Computed values

DD-RSH-CAM gives Sb_Mg in orthorhombic ordered Mg0.5Zn0.5O (#26) (atomically ordered alloy) (remark: this charge state isn't settled) a distance from the Sb atom to its nearest neighbour, O (charge +3) of 1.86 Å, a displacement of the Sb atom from the lattice site (charge +3) of 0.05 Å, a distance from the Sb atom to its nearest neighbour, O (charge +1) of 1.96 Å and a displacement of the Sb atom from the lattice site (charge +1) of 0.09 Å.